{"compound": "trigonal ordered SnS0.5SeTe0.5", "space_group": "P3m1, trigonal", "method": "LDA", "remark": "doubtful: it relaxed to a cell whose proportions differ from the given one's by over 8%; without LO-TO splitting", "top zone-centre optical mode [cm-1]": 280}